Calculated properties

Q: What does DFT-r2SCAN give for Li4TlF7 [F-43m]?
A: The phonon free energy at 50 K is 57 meV/atom, the phonon free energy at 100 K is 55 meV/atom, the phonon free energy at 200 K is 43 meV/atom, the phonon free energy at 298 K is 24 meV/atom, the phonon free energy at 600 K is -74 meV/atom and the phonon free energy at 1000 K is -261 meV/atom.